## P-4m2 Si$_{3}$Ge with 1.9×10²⁰ N atoms/cm³ occupying 0.521% of the Si positions, ordered alloy, periodic array of neutral dopants, site beside 4 Si, at the undoped r2SCAN lattice, site symmetry m
r2SCAN meta-GGA results
remark: not checked against measurements
avg. NN bond length at the N atom: 2.175 Å
shortest N nearest-neighbor distance: 1.839 Å
longest bond length around N: 3.169 Å
N offset from the regular lattice position: 0.61 Å
total spin moment per impurity: 1 Bohr magnetons
mean radius R$_{1}$ of the replaced atom's first coordination shell in the dopant-free host: 2.362 Å